Calculated properties

C2H4 precursor or reactant on an unpassivated β-Ga2O3(010) surface, molecularly adsorbed at 0.73 per nm² by ωB97M-V//r2SCAN+rVV10 (remark: the surface is metastable, as it has a lower form; a bond of the surface opens) => adsorption energy (negative if bound) -1.97 eV
amorphous In-Ga-Zn oxide (In:Ga:Zn = 3:1:1), O atom (bonded to 2 In and 2 Ga at 1.86 to 2.33 Å), defect-free, quenched sample 5 by LAK on r2SCAN geometries (remark: such values missed their lab check; a learned potential made the glass) => quadrupole coupling C_Q of ¹⁷O -2.82 MHz
wurtzite GaN in P63mc, Be on Ga's site next to Zn on Ga's site, net spin 0 μB at charge 0 and 1 μB at charge -1 by r²SCAN (remark: one charge is never the lowest (negative U); one charge would lose its carrier to a band) => mass-weighted displacement ΔQ between the charge states (0/-1) 5.49 amu^½ Å, largest displacement of an atom between the charge states (0/-1) 0.67 Å
rutile SnO2 in P42/mnm, Si on Sn's site, charge 0, D2h symmetry by RPBE at r2SCAN's lattice => mean distance from Si to 6 O neighbours (for the defect's Si) 1.851 Å
cluster of 4 Re atoms on Mo(110), most stable structure located, not reacted with the substrate by RPBE (remark: the same calculation in r2SCAN+rVV10 missed its lab check) => binding energy per atom against isolated adatoms (positive if bound) 0.25 eV, energy to detach one atom as an isolated adatom 0.56 eV, energy per atom relative to the bulk metal 0.92 eV, binding energy per atom against free atoms (positive if bound) 6.12 eV, energy to split into adsorbed clusters of 2 and 2 atoms 0.91 eV
Cl-covered Ir(100) at a coverage of 20.4 Cl atoms/nm², starting from the clean surface, surface area of 1.18 nm² per cell by r2SCAN+rVV10 (remark: a rebuilt layer, which a real surface needn't reach; r2SCAN+rVV10's magnetism here may be an artefact) => number of broken back bonds in the cell 32
amorphous InGaZnO4 with one O atom replaced by F, fourfold O site in the pristine host, with Zn at 1.97 Å and In at 2.06, 2.20 and 2.21 Å by HSE06 (relaxed in HSE06) (remark: a learned potential made the glass; not checked against measurements; one site in one model) => Fermi level, counted upwards from the conduction band minimum, at which the ion takes two electrons and parts into a neutral O vacancy and a distant ion (charge +1) -0.02 eV
OH-terminated amorphous SiO2 (4.1 OH nm⁻²), surface O atom (bonded to Si, and to V of the adsorbate; accepting an H bond from O; 0.6 Å below the adsorbate-free surface's top heavy atom; one of 2 alike) beside the adsorbed product of the step O-H* + O-VO(OiPr)2* → (O)2VO(OiPr)* + iPrOH (earlier: VO(OiPr)3 binds at O-H and loses OiPr as iPrOH), θ = 0.69 nm⁻² by HSE06 ΔSCF on r2SCAN+rVV10 geometries (remark: its lab check passed, but had no case like this; one small patch, and a learned potential made the glass; the surface is metastable, as it has a lower form; the product may have lower forms) => core-level O 1s binding energy (from the vacuum level of the adsorbate-free surface, calibrated to one measured line) 537.69 eV, core-level O 1s binding-energy shift (relative to the substrate's own line) -0.48 eV